First-principles data

- Pt [Fm3̄m, No. 225], rhenium replacing platinum at the 60-degree (1/2)⟨110⟩ dislocation, b = 1/2⟨110⟩, line direction ⟨110⟩, slip plane (111), defect spacing of 8.3 Å along the line: r2SCAN on PBEsol geometries (remark: this method missed its lab check in other metals; only the best place tried, as it's hardly bound or is repelled) defect–dislocation interaction energy, with attraction counted as positive -0.03 eV
- Si [Fd3̄m, No. 227], Si-site Ta impurity at the 30-degree Shockley partial dislocation, Burgers vector 1/6⟨112⟩, line along ⟨110⟩, glide plane (111), core structure: glide set, with its core atoms paired along the line, one defect per 15.4 Å of line: HSE06 on r2SCAN geometries (remark: the same calculation in r2SCAN missed its lab check) defect–dislocation interaction energy at E_F = E_g/2 above the VBM, attraction counted as positive, charge +1 at the core and 0 in bulk 1.27 eV, dislocation binding energy of the defect with charge +1, positive if attractive 1.48 eV, dislocation binding energy of the defect with charge 0, positive if attractive 1.19 eV
- GaN [P6₃mc, No. 186], Ga-site Be at an a+c mixed threading dislocation (TMD), 1/3⟨11-23⟩(11̄00) slip system, dislocation line along [0001], lowest-energy core configuration found, 1 defect per 10.4 Å of dislocation length: HSE06 on r2SCAN geometries (remark: the same calculation in r2SCAN missed its lab check in Si; may not be converged with the cell's size) dislocation binding energy of the defect with charge -1, positive if attractive 1.67 eV
- Mo [Im3̄m, No. 229], substitutional Os on the Mo site at the 1/2⟨111⟩ 71° mixed dislocation, b = 1/2⟨111⟩, line direction ⟨111⟩, slip plane (110), defect spacing of 8.1 Å along the line: r2SCAN on PBEsol geometries (remark: this method missed its lab check in other metals) defect–dislocation interaction energy, with attraction counted as positive 0.62 eV
- GaAs [F4̄3m, No. 216], O_As substitutional defect in the As core of a pure-edge Lomer dislocation, Burgers vector 1/2⟨110⟩, line along ⟨110⟩, glide plane (001), core structure: 5/7 ring, one defect per 16.0 Å of line: dielectric-dependent r2SCAN hybrid on r2SCAN geometries (remark: the same calculation in r2SCAN missed its lab check in Si; includes the potential of a charged line, which depends on the cell; the crystal between the cell's cores is strongly sheared) dislocation binding energy of the defect with charge +1, positive if attractive 1.43 eV
- AlN [P6₃mc, No. 186], C_N at a c-type screw threading dislocation, b = [0001], line direction [0001], lowest-energy core found, one defect every 10.0 Å along the line: r2SCAN (remark: this method missed its lab check in Si) dislocation binding energy of the defect with charge -1, positive if attractive 1.54 eV, dislocation binding energy of the defect with charge +1, positive if attractive 4.42 eV, dislocation binding energy of the defect with charge 0, positive if attractive 2.14 eV
- Ge [Fd-3m], Fe on Ge's site at the Lomer edge dislocation, Burgers vector 1/2⟨110⟩, line along ⟨110⟩, glide plane (001), core structure: 5/7 ring, one defect per 16.1 Å of line: r2SCAN (remark: this method missed its lab check in Si; may be much too strong, as the cell's other dislocations add to the shear; the clean dislocation would itself be charged; the crystal between the cell's cores is strongly sheared) E_b to the dislocation, attraction positive, E_F − E_VBM = 12% of E_g, q = -2 at the core and -1 in the bulk 0.65 eV
- SiC [F4̄3m, No. 216], magnesium on the silicon site at the undissociated screw dislocation, Burgers vector 1/2⟨110⟩, line along ⟨110⟩, core structure: glide set, reconstructed with a double period, one defect per 12.3 Å of line: dielectric-dependent r2SCAN hybrid on r2SCAN geometries (remark: the same calculation in r2SCAN missed its lab check in Si) defect–dislocation interaction energy at E_F = E_g/2 above the VBM, attraction counted as positive, charge 0 at the core and -1 in bulk 1.98 eV